Simulation summary

compound  symmetry  system  functional  remark  result
the reaction RuHCl(CO)3* + H* → RuCl(CO)3* + H2* on Al/Ru-terminated RuAl(110)  -  -  optB88-vdW//rev-vdW-DF2  the same calculation in rev-vdW-DF2 missed its lab check; only an estimate, as no saddle converged  activation barrier from the separately adsorbed reactants 1.28 eV
niobium phosphide  I4₁md, no. 109  freestanding nanowire (growth direction [110], diameter 1.58 nm), 58 atoms per repeat, as Nb29P29  r²SCAN  partly reconstructed from the ideal cut; magnetic here, unlike the bulk, perhaps spuriously  mean change in bond length on relaxing from the ideal cut -0.3 %; largest distance between nuclei across the wire 15.0 Å